DFT results

CuAu-I ordered In0.5Ga0.5As, defect pair of a Be substitutional on Ga and a vacant As site (Be_{Ga}–Va_{As}), In and Ga in alternate (001) planes (the real alloy is mostly random), charge +2, atom: Be with 3 As at 2.21 to 2.23 Å, part of the defect | PBEsol ΔSCF on r2SCAN geometries (remark: such values missed their lab check, which had only other elements; one k-point can split like atoms by about 0.3 eV) | Be 1s BE shift referenced to the beryllium-on-gallium defect with charge -1 0.80 eV
wurtzite BeO, defect pair of a F substitutional on O and a vacant O site (F_{O}–Va_{O}), charge -1, atom: Be with 2 O at 1.80 Å and 4 Be at 2.11 to 2.21 Å, 1.1 Å from the defect | r2SCAN ΔSCF (remark: such values missed their lab check, which had only other elements) | Be 1s core-level shift (CLS) referenced to the ideal bulk crystal -3.27 eV